Within HSE06-D3(BJ)//r2SCAN+rVV10, the reaction O-H* + MoOF4 → O-MoOF3* + HF at a full inhibitor layer of aniline (bound by aniline + OH* → C6H6N* + H2O; 4.5 per nm²), less one molecule per cell, on amorphous Al<sub>2</sub>O<sub>3</sub> surface bearing 7.2 OH groups per nm² (1.11 nm² of surface per supercell) (remark: not checked against measurements; one patch of a glass that a learned potential made; other bonds change too; the slab has a lower form) is found to have a ΔE<sub>rxn</sub> (separated reactants → separated products) of -0.31 eV. Within r2SCAN with semicore states, a Zn atom (bonded to 4 O at 1.89 to 2.09 Å) in amorphous oxide with a metal composition of In:Ga:Zn = 4:2:3 (quenched, defect-free, sample ID 6) (remark: such values missed their lab check; a learned potential made the glass) is found to have a QCC C_Q for Zn-67 of 19.4 MHz. Within DFT-r2SCAN, tantalum at a Σ7 (321)[-111] symmetrical tilt grain boundary in body-centered cubic molybdenum (on Mo sites, solute coverage 5.38 atoms/nm²) (remark: the solute changed the boundary's structure) is found to have a shortest Ta-Ta contact of 2.73 angstrom, a nearest-neighbor Ta-Mo distance (shortest) of 2.74 angstrom, a Bader charge of the Ta solute of 0.51 e and a normal expansion relative to the clean grain boundary of 0.01 angstrom. Within r2SCAN+rVV10, substitutional P on the S site in freestanding 1T-SnS<sub>2</sub> monolayer (remark: a lower bound, as the guest's own compounds aren't counted; not checked against measurements) is found to have an E<sub>form</sub> (neutral), Sn-rich, P from black P of 1.70 eV and an E<sub>form</sub> (neutral), S-rich, P from black P of 2.39 eV. *TiH(CH<sub>3</sub>)Cl<sub>2</sub> → *Ti(CH<sub>3</sub>)Cl<sub>2</sub> + *H on Al<sub>3</sub>Ti(110) (Al-terminated) was studied in optB88-vdW//rev-vdW-DF2 (remark: this method puts whole depositions too far uphill), where its reaction energy with each species adsorbed separately equals 0.44 eV. Within PBEsol ΔSCF on r2SCAN+rVV10 geometries, a surface O atom (bonded to H and Si, and to Hf of the adsorbate; level with the adsorbate-free surface's top heavy atom) beside the adsorbed product of the step O-H* + Hf(OiPr)4 → O-Hf(OiPr)3* + iPrOH on α-cristobalite SiO<sub>2</sub>(101) slab with single (Q3) silanols at a coverage of 4.9 nm⁻² (at a coverage of 0.61/nm²) (remark: its lab check passed, but had no case like this; the product may have lower forms) is found to have an O 1s binding energy (referenced to the vacuum level of the adsorbate-free surface, calibrated to one measured line) of 539.19 eV and an O 1s CLS relative to the substrate component of 1.25 eV. A Hf-for-In substitution (HfIn) in indium aluminum arsenide (In<sub>3</sub>AlAs<sub>4</sub>) (P-43m) (ordered alloy) was studied in DD-RSH-CAM + a hydrogenic model with r2SCAN's band mass (remark: spin-orbit coupling matters here, and is left out; less sure for a partly filled d or f shell; this method missed its lab check), where its E(+/0) - E<sub>VBM</sub> equals 1.15 eV and its E<sub>CBM</sub> - E(+/0) equals 0.00 eV. An O atom (bonded to 2 In and 2 Ga; to 2 In and 1 Ga without the defect; 3.99 Å from the defect) at an O vacancy holding two H (charge +2; as one H on metal and a hydroxyl; the missing O was bonded to 1 In and 2 Ga; nearest metals Ga at 1.8 Å, In at 2.1 Å, Ga at 2.2 Å, In at 3.3 Å and Ga at 3.6 Å) in amorphous indium gallium oxide with an atomic In:Ga ratio of 1:2 was studied in DFT-r2SCAN (remark: such values missed their lab check; a learned potential made the glass; the structure isn't a minimum in HSE06), where its ¹⁷O quadrupole coupling constant (C_Q) equals 3.15 MHz and its asymmetry parameter η of the electric field gradient tensor equals 0.43. the gas-phase reaction Si(CH3)3(N(C(CH3)(NCH(CH3)2))(CH(CH3)2)) → Si(CH3)3(N(C(CH3)(NH))(CH(CH3)2)) + CH3CHCH2 was studied in transition-state theory on ωB97M-V//PBE0-D3(BJ) with Lindemann falloff (remark: this method missed its lab check on main-group rates), where its base-10 logarithm of the reaction rate constant in s⁻¹ at 300 °C in N<sub>2</sub> at 100 Pa equals -12.3. the gas-phase reaction AlMe2(hfac) → AlMe2 + hfac (hfac: hexafluoroacetylacetonato) was studied in r2SCAN-D4//PBE0-D3(BJ) (remark: not checked against measurements), where its enthalpy of bond dissociation at 298 K equals 571.6 kJ/mol. the reaction H2* → 2 H* on Rh(211) precovered with 15.0 H per nm² (1.07 nm² cell) was studied in r2SCAN+rVV10//rev-vdW-DF2 (remark: not checked against measurements; a pose with a barely broken bond is lower; an adsorbed state may be short-lived; only a state on top of the layer, and a chemisorbed one may have been missed; it may split as it lands; the slab's lower magnetic state isn't used), where its reaction energy with each species adsorbed separately equals -0.91 eV. the reaction AlH2(Me-amd)* → AlH2* + Me-amd* on Al-terminated RuAl(100) (Me-amd: N,N'-dimethylacetamidinate) was studied in optB88-vdW//rev-vdW-DF2 (remark: the same calculation in rev-vdW-DF2 missed its lab check; the saddle is mainly another motion than the bond's breaking), where its forward barrier E<sub>a</sub>,fwd, referenced to the adsorbed reactant equals 0.56 eV and its apparent activation barrier, referenced to the gas-phase reactant equals -1.93 eV. Within DFT-r2SCAN, H at the Ru(0001)/Ta-terminated WC-type TaN(0001) coincidence interface (ground-state interstitial site, one solute per 1.01 nm² of interface, 16:13 surface-cell match, rotation angle 13.9°, TaN under 2.2% and 2.2% in-plane strain) (remark: not checked against measurements; an idealized interface, with no sites tried inside the TaN) is found to have a solute segregation energy, referenced to an interstitial site in bulk Ru (negative values favour segregation) of -0.55 eV. Within HSE06 on r2SCAN geometries, Si3Ge (P-4m2) with B on 3.12% of the Ge sites (3.8×10²⁰ cm⁻³) (ordered alloy, periodic array of neutral dopants, at the undoped r2SCAN lattice, no spin-orbit coupling) (remark: not checked against measurements) is found to have an energy shift of the top of the valence band on doping, with the cores of the host atoms lined up of 0.055 eV, a remaining spectral weight at the top of the valence band of 99 %, a B contribution to the valence band maximum of 1.0 %, a host-core-aligned shift of the conduction band minimum (CBM) with doping of 0.040 eV, a band-unfolding weight of the CBM state of 98 % and a proportion of the CBM wavefunction residing on B of 0.4 %. Within PBE0-D3(BJ)//ωB97X-D3(BJ), the gas-phase ion-pair formation e⁻ + B(OEt)3 → B(OEt)2⁺ + OEt⁻ + e⁻ (remark: not checked against measurements) is found to have a minimum energy thermochemically required for the reaction at 0 K of 9.80 eV. hexagonal GaN (P63mc) in which Be substitutes for 2.08% of the Ga (dopant concentration 9.2×10²⁰ cm⁻³) (periodically doped with neutral impurities, r2SCAN cell parameters from before doping, excluding SOC) was studied in LAK on r2SCAN geometries (remark: the same calculation in HSE06 missed its lab check), where its rigid-band optical effective mass of the undoped host along the c axis at the same hole density equals 1.50 mₑ and its m<sub>opt</sub>,⊥c of the pristine host under rigid-band hole doping to the same carrier concentration equals 1.46 mₑ. Within ωB97M-V without VV10//ωB97X-D3(BJ), gaseous TiCl2(OH) (name: dichloro(hydroxo)titanium) is found to have a permanent dipole moment of 3.04 D. the surface reaction CCCCC_ads → CCC_ads + C2_ads on NiSi<sub>2</sub>(111), Si termination was studied in harmonic transition-state theory on r2SCAN+rVV10//rev-vdW-DF2 (remark: the same calculation in rev-vdW-DF2 missed its lab check on barriers; the surface itself rearranges), where its decadic logarithm of the forward rate coefficient in s⁻¹ at 200 °C equals -2.0, its decadic logarithm of the forward rate coefficient in s⁻¹ at 300 °C equals 0.4, its decadic logarithm of the forward rate coefficient in s⁻¹ at 400 °C equals 2.2 and its log10 of the reverse rate constant in s⁻¹ at 300 °C, per site at unit coverages equals 5.1. A Zn atom (neighbours O at 2.00, 2.01, 2.03, 2.03 and 2.17 Å; nearest metal In at 3.04 Å; 2.41 Å from the defect) at interstitial H (charge +1; as a hydroxyl; nearest metals Zn at 2.3 Å, Zn at 2.4 Å, Zn at 2.5 Å, In at 2.5 Å and In at 2.7 Å) in amorphous InGaZnO4 was studied in DFT-r2SCAN (remark: not checked against measurements; a learned potential made the glass; without the cell's charged background, about 0.2 eV higher per unit of positive charge; with the core hole its sign may differ), where its ΔE<sub>B</sub>(Zn 1s, initial state) with respect to the pristine-film Zn average equals -0.21 eV and its initial-state ΔBE(Zn 1s) vs. the same atom without the defect equals 0.24 eV. A C atom (in C3H9Si; bonded to 3 H and Si; one of 3 alike) of reacted SiMe3Cl (split into C3H9Si (on O) and Cl (on Hf)) on clean (001)-oriented monoclinic HfO<sub>2</sub> surface (at a coverage of 0.95/nm²) was studied in r2SCAN on r2SCAN+rVV10 geometries (remark: the surface is metastable, as it has a lower form; other products may be lower), where its initial-state Bader charge of C (no core hole) equals -0.71 e, its Bader charge on C in the core-hole state, including the charge of the hole equals -1.42 e, its adsorbate's uptake of Bader electrons in response to core ionisation (overstates the charge transfer) equals 0.11 and its peak-to-peak variation of the initial-state carbon 1s shift among like atoms equals 0.19 eV. Within r2SCAN+rVV10, the band of the bend of OH bonded to Si (3 modes per cell) at the reacting site before the step O-H* + HfCl4 → O-HfCl3* + HCl on (OH + H)/Si(100)-(2×1) with one pair on every dimer and all pairs oriented alike along the row (computational cell 1.2 nm² in area) (remark: not checked against measurements; this method's intensities are noisy on Si and Ge, and weak ones by twofold or more) is found to have an infrared intensity per cell for polarization perpendicular to the surface of 84 km/mol. Within DD-PBE0 on r2SCAN+rVV10 geometries, NaCl-type MgO (biaxially strained (111) film, ε = -2%, space group R-3m) (remark: not checked against measurements) is found to have a calculated bandgap of 8.44 eV. Within LDA on r2SCAN geometries, the intrinsic stacking fault on (111) in C (Fd-3m) (with 10×10²⁰ free electrons per cm³) (remark: not checked against measurements) is found to have a fault energy per unit area of 317 mJ/m². Within ωB97M-V/SMD//B3LYP-D4, the aqueous cleavage of the Ta-N bond of TaO(OH)2-NHTaO(OH)2 (a cluster model of the oxidised surface of a nitride of Ta) by HF (3 further explicit waters, etchant at 1 mol/L, a path on which the metal first binds the new group) (remark: this method missed its lab check; B3LYP-D4 and ωB97M-V disagree, so the saddle may be misplaced; a lower path may exist; the metal has fewer neighbors than in many solids, so may react far more easily than its film; the metal may hold too few waters; ωB97M-V's barriers on metals are below measured ones; forms with a further bridge, which can be much lower, were left out) is found to have a largest free energy barrier at 25 °C measured from the reactants or any preceding minimum of 146.5 kJ/mol and a log10(k<sub>Eyring</sub>/s⁻¹) per bond at 25 °C with 1 mol/L etchant of -12.9. the hcp Ru(0001) / 2 atomic planes of hcp Ti(0001) / hcp Ru(0001) junction (lowest layer named first, shared in-plane supercell holding 16:13:16 surface cells, peak strain 1.5%, angle between close-packed rows across the lower interface 14°, across the upper 14°) was studied in DFT-r2SCAN (remark: an idealized interface; a layer is distorted or partly rebuilt), where its interfacial separation between Ti and the overlying Ru equals 2.15 angstrom and its shortest interatomic distance between the Ti layer and the Ru above it equals 2.31 angstrom. L12 NbZn<sub>3</sub> (DFT-r2SCAN optimised crystal structure) was studied in DFT-r2SCAN, where its Fermi velocity averaged over the Fermi surface equals 6.50 ×10⁵ m/s. the reaction Ru(chd)(CO)3* → Ru(chd)(CO)2* + CO* on Ru(0001) precovered with 5.0 O per nm² (1.59 nm² cell, chd: 1,3-cyclohexadiene) was studied in r2SCAN+rVV10//rev-vdW-DF2 (remark: the same calculation in rev-vdW-DF2 missed its lab check on clean surfaces' barriers), where its forward barrier E<sub>a</sub>,fwd, referenced to the adsorbed reactant equals 0.30 eV, its apparent activation barrier, referenced to the gas-phase reactant equals -3.33 eV and its transition-state energy relative to that on the clean surface, both referenced to the gas phase equals 0.84 eV. Cl-adsorbed cubic TaN(100) (θ = 10.4 Cl/nm², initially adsorbate-free surface) (periodic surface cell, 0.77 nm² in area) was studied in r2SCAN+rVV10 (remark: a rebuilt layer, which a real surface needn't reach; from a provisional projection; r2SCAN+rVV10's magnetism here may be an artefact; the slab may be too thin; the starting surface has a lower form), where its pre-modification mean ICOHP of the back bonds to N that survive, at surface Ta that becomes bonded to 1 added Cl equals -4.08 eV and its bond-averaged ICOHP for intact back bonds from surface Ta with 1 added Cl to neighboring N, after modification equals -3.88 eV. the gas-phase reaction AsH2(NEtMe) → AsH3 + MeN=CHMe was studied in ωB97M-V, where its absolute wavenumber of the transition state's imaginary normal mode equals 1148 cm-1, its C-H distance of the breaking bond at the TS equals 1.308 angstrom, its As-N distance of the breaking bond at the TS equals 2.491 angstrom and its As-H distance of the forming bond at the TS equals 1.864 angstrom. A Lu monovacancy (VLu) in LuSi (lutetium monosilicide) (Cmcm) was studied in DFT-r2SCAN, where its defect relaxation volume (192-site supercell) equals -1.9 Å^3 and its vacancy-to-nearest-Si distance equals 2.82 angstrom. Within transition-state theory on rev-vdW-DF2//r2SCAN+rVV10, bis(cyclopentadienyl)cobalt adsorbed on a full inhibitor layer of acetylacetone (enol) (bound by Hacac → C5H7O2* + ½ H2; 2.7 per nm²), less one molecule per cell, on pristine Co(0001) (A = 1.47 nm², P = 10 Pa) (remark: not checked against measurements; with estimated vibrations) is found to have a common logarithm of the fraction of sites occupied by the intact molecule at equilibrium at 250 °C, disregarding reactions of -2.7. Co at the Ir(111)/α-quartz SiO<sub>2</sub>(0001) coincidence interface with O-terminated SiO<sub>2</sub> (substitutional solute on the Ir sublattice at 0.7 Å from the interfacial plane, 0.83 nm² per solute, 13:4 supercell matching, rotation 13.9°, in-plane strain in SiO<sub>2</sub> of -0.4% and -0.4%) was studied in DFT-r2SCAN (remark: not checked against measurements; an idealized interface, with no sites tried inside the SiO2; the partner has distorted), where its energy of the segregated solute minus that of the solute on a substitutional site in bulk Ir equals -0.72 eV.